Crystal	Space group	lab value	Method	Heat of formation [eV/atom]
lawrencite (iron(II) chloride)	R-3m	formation enthalpy -341.79 kJ/mol (298.15 K)	vdW-DF3-opt2	-0.89
α-MnS	Fm-3m	formation enthalpy -49.5 kcal/mol (α, 298 K)	BEEF-vdW	-0.72